Q: What does SOGGA give for Pt<sub>2</sub>Rh<sub>3</sub>Co<sub>3</sub> [Pmm2]?
A: The net magnetic moment μ is 1.0 μB per atom.

Q: What does HSE06 give for Y2Co5As2 [P4/mmm]?
A: The net magnetic moment μ is 0.6 μB per atom.